{"compound": "Mn2As", "space_group": "P4/nmm", "system": "treated as non-magnetic", "method": "PBE+rVV10L", "remark": "doubtful: it includes the strain energy of another functional's geometry", "energy relative to the ferromagnetic start [meV per Mn atom]": 184.7}
{"compound": "CsRbMnCl4", "space_group": "I4mm", "system": "ferromagnetic (001) planes stacked antiferromagnetically", "method": "r2SCAN meta-GGA", "remark": "doubtful: it includes the strain energy of another functional's geometry", "energy relative to the ferromagnetic start [meV per Mn atom]": -1.60}
{"compound": "MnSbSe2I", "space_group": "C2/m", "system": "no spin", "method": "DFT-LDA", "energy relative to the ferromagnetic start [meV per Mn atom]": 822.9}
{"compound": "Mn2Sb", "space_group": "P4/nmm", "system": "ferromagnetic (110) planes stacked antiferromagnetically", "method": "WC", "remark": "doubtful: it includes the strain energy of another functional's geometry", "energy relative to the ferromagnetic start [meV per Mn atom]": -145.9}